DFT results

isolated neutral Ne–Lu atom pair, lowest electronic state found, interaction energy divided by the bare nuclear Coulomb repulsion | scalar-relativistic r²SCAN (remark: not checked against measurements) | screening function at an interatomic distance of 0.6 Å: 0.0330 | screening function at an interatomic distance of 0.7 Å: 0.0217 | screening function at an interatomic distance of 0.8 Å: 0.0146 | screening function at an interatomic distance of 0.9 Å: 0.0102 | screening function at an interatomic distance of 1 Å: 0.00731 | screening function at an interatomic distance of 1.1 Å: 0.00526
bare Ru(0001), dicarbonyl(cyclopentadienyl)cobalt adsorbed on a full inhibitor layer of bis(dimethylamino)dimethylsilane (bound by SiMe2(NMe2)2 → SiC6H17N2* + ½ H2; 1.9 per nm²), less one molecule per cell,, 1.57 nm² cell, gas at 10 Pa | transition-state theory on optB88-vdW//r²SCAN+rVV10 (remark: not checked against measurements; with estimated vibrations) | log10 θeq of the intact molecule at 250 °C, neglecting reactions: 0.0
cubic CoSi₂ (cobalt disilicide) [Fm-3m], glide on (111) with slip vector 1/2[1-10], short-spacing cut, adjacent atomic layers separated by 0.77 Å | RPBE on r²SCAN geometries (remark: not checked against measurements) | γus (normal and lateral relaxation): 2095 mJ/m²
c-boron phosphide, Tiᵢ | DD-RSH-CAM (remark: a lower state may be missing; this method missed its lab check on levels) | E_ZPL (electron capture, initial charge +2): 1.57 eV | E_rel (e⁻ capture at q = +2): 0.08 eV | emission peak energy for radiative electron capture in charge state +2: 1.50 eV | full width at half maximum of the emission band at 300 K for electron capture at charge +2: 0.15 eV
gas-phase reaction IrCl(PF3)2 → Ir(PF3)2 + Cl | PBE0-D3(BJ) | interatomic distance from iridium to the chlorine atom of the leaving ligand in the reactant: 2.208 Å | total bond order to the leaving ligand (Wiberg-Mayer analysis): 0.59 | relaxed force constant of the bond that breaks: 278 N/m | net Bader charge on the leaving group in the reactant: -0.49 e | electronic dissociation energy to unrelaxed fragments: 501 kJ/mol
isolated neutral Na–Hf atom pair, lowest electronic state found, relative to the separated-atom limit | scalar-relativistic Hartree-Fock (remark: not checked against measurements) | V(r = 0.6 Å): 629.3 eV | V(r = 0.7 Å): 361.2 eV | V(r = 0.8 Å): 219.9 eV
amorphous WO3 with 4.1 OH per nm² (a model of tungsten's native oxide), reaction RuCp2 → C10H9Ru* + H* (by C-H scission; RuCp2 = bis(cyclopentadienyl)ruthenium), 1.46 nm² cell | r²SCAN+rVV10 (remark: this method missed its lab check on barriers; one patch of a glass that a learned potential made) | activation barrier from the adsorbed state: 1.65 eV | TS energy relative to separated reactants: 0.65 eV
amorphous InGaZnO4, Zn atom (bonded to 4 O at 1.96 to 2.11 Å), defect-free, quenched sample 2 | HSE06 on r²SCAN geometries (remark: such values missed their lab check; a learned potential made the glass) | nuclear quadrupole coupling constant C_Q of ⁶⁷Zn: 18.2 MHz